Compound, Space group, Case, Theory, Energy position of the topmost occupied 4f state from r²SCAN+U [eV], Energy position of the first unoccupied 4f state from r²SCAN+U [eV]
LiTbO2, Pnma, "U: 5, valence: 3", "r2SCAN+U, with Tb³⁺ and U = 5 eV", -0.1, 6.1
Pm2SCl2, R-3m, "U: 5, valence: 3", "r2SCAN+U, with Pm³⁺ and U = 5 eV", -7.1, 0.60
L21 GdAg2In, -, "U: 5, valence: 3", "r2SCAN+U, with Gd³⁺ and U = 5 eV", -8.3, 3.6